La3PdAl3Ge2 (P-62m) by PBE => magnetic moment per atom 0.00 μ_B/atom
CdSiSe2S (C2/m) by r2SCAN => magnetic moment per atom 0.00 μ_B/atom